- α-cristobalite SiO2(101) with 4.9 single silanols per nm², band of the rock of CH3 bonded to Si (the highest in wavenumber of 3 such; 2 modes per cell) at the reacting site after the step O-H* + SiMe3(OMe) → O-SiMe2(OMe)* + CH4, 1.6 nm² cell: PBEsol (remark: not checked against measurements; the product may have lower forms; rough, from few k-points) in-plane IR intensity per cell (x + y) 290 km/mol
- hydroxylated α-Al2O3(0001), with 15.3 bridging OH per nm², band of the O-H stretch of weakly hydrogen-bonded OH bonded to two Al (one mode per cell) at the reacting site after the step O-MoCl4* + H2O → O-MoCl3(OH)* + HCl (earlier: MoCl5 binds at O-H and loses Cl as HCl), 1.4 nm² cell: rev-vdW-DF2 (remark: not checked against measurements; the product may have lower forms) IR intensity per cell with the field normal to the surface 58 km/mol